Relaxed structures from a DFT study of the aqueous cleavage of the W-O bond of WO2(OH)-OWO2OH (a cluster model of WO3) by F⁻; 2 further explicit waters

They can include metastable forms and fragments. Learned potentials proposed many of the starting structures.

The reactants' complex (1 F, 6 H, 9 O and 2 W atoms, charge -1, singlet), relaxed in B3LYP-D4 in a continuum of water:
18
pbc="F F F"
O -2.25 -1.041 -0.152
W -1.848 -0.101 1.295
O -1.708 1.607 0.84
O -3.124 -0.284 2.478
O -0.175 -0.705 1.987
W 1.616 -0.827 1.341
O 2.685 -1.482 2.562
O 2.177 0.789 0.878
O 1.651 -1.872 -0.091
F 0.225 0.909 -2.597
O 0.451 2.161 -0.548
O -0.243 -1.324 -1.83
H 0.355 1.632 -1.468
H 1.168 1.684 -0.015
H -1.056 -1.243 -1.235
H -0.408 2.01 -0.033
H 0.518 -1.573 -1.213
H -0.034 -0.34 -2.198

The products' complex (1 F, 6 H, 9 O and 2 W atoms, charge -1, singlet), relaxed in B3LYP-D4 in a continuum of water:
18
pbc="F F F"
O 1.373 3.885 0.666
W 0.768 2.269 0.454
O -0.71 2.308 -0.477
O 2.033 1.282 -0.478
O 0.433 1.536 2.127
W -0.556 -1.634 -1.357
O -1.557 -1.561 0.081
O -1.318 -2.602 -2.583
O -0.977 0.071 -2.102
F 0.498 -3.139 -0.639
O 1.343 -0.949 -1.498
O -1.365 -0.259 2.459
H -0.279 0.808 2.272
H -0.896 0.884 -1.549
H 1.755 0.387 -0.914
H 1.993 -1.607 -1.206
H -1.104 -0.909 3.13
H -1.436 -0.769 1.613

An intermediate (1 F, 6 H, 9 O and 2 W atoms, charge -1, singlet), relaxed in B3LYP-D4 in a continuum of water:
18
pbc="F F F"
O 2.582 0.295 -0.248
W 1.833 -1.01 0.687
O 2.818 -2.462 0.56
O 1.715 -0.527 2.388
O 0.112 -1.288 -0.036
W -1.24 -0.637 -1.251
O -0.934 -1.703 -2.586
O -2.631 -1.317 -0.475
O -1.26 1.135 0.149
F -2.151 0.721 -2.28
O 0.492 0.746 -1.999
O -0.586 0.951 2.677
H 0.246 0.418 2.682
H -1.003 1.03 1.12
H 1.332 0.683 -1.478
H 0.733 0.592 -2.926
H -1.228 0.429 3.183
H -0.831 1.946 -0.167

The products' complex (1 F, 6 H, 9 O and 2 W atoms, charge -1, singlet), relaxed in B3LYP-D4 in a continuum of water:
18
pbc="F F F"
O 3.353 -1.227 -1.448
W 2.495 -0.359 -0.196
O 1.44 -1.478 0.675
O 3.689 0.442 1.055
O 1.462 0.872 -0.967
W -2.37 0.132 -0.548
O -3.043 1.564 -1.271
O -3.464 -1.126 -1.03
O -0.933 -0.265 -1.733
F -3.047 0.449 1.243
O -1.219 -1.364 0.776
O -0.752 1.49 0.441
H -0.221 -1.389 0.726
H -0.044 0.146 -1.623
H -1.442 -1.327 1.719
H 4.573 0.734 0.774
H 0.141 1.383 0.018
H -0.617 1.321 1.387

The reactants' complex (1 F, 6 H, 9 O and 2 W atoms, charge -1, singlet), relaxed in B3LYP-D4 in a continuum of water:
18
pbc="F F F"
O 1.356 1.193 1.53
W 2.074 1.051 -0.091
O 1.269 2.2 -1.156
O 3.779 1.439 -0.005
O 1.821 -0.724 -0.761
W 0.397 -1.949 -1.049
O -0.243 -2.554 0.517
O 0.962 -3.308 -1.989
O -0.903 -1.156 -1.923
F -1.781 -1.44 1.933
O -1.438 1.41 -0.993
O -1.22 1.05 1.488
H -1.103 -1.956 1.299
H -0.561 1.82 -1.172
H -1.378 1.2 0.456
H -1.353 0.504 -1.376
H -1.472 0.102 1.694
H -0.205 1.117 1.598

The reactants' complex (1 F, 6 H, 9 O and 2 W atoms, charge -1, singlet), relaxed in B3LYP-D4 in a continuum of water:
18
pbc="F F F"
O 1.672 0.923 2.372
W 0.328 -0.269 2.266
O 0.381 -1.324 3.665
O -1.223 0.571 2.228
O 0.433 -1.257 0.686
W -0.016 -1.244 -1.23
O -0.615 -2.865 -1.368
O 0.326 1.051 -0.986
O 1.608 -1.325 -1.837
F 2.456 1.988 0.378
O -2.025 -0.526 -0.268
O -0.957 -0.54 -2.769
H 2.143 1.559 1.267
H 1.148 1.363 -0.541
H -0.402 1.542 -0.571
H -2.557 0.034 -0.857
H -0.739 0.369 -3.028
H -1.961 -0.05 0.591
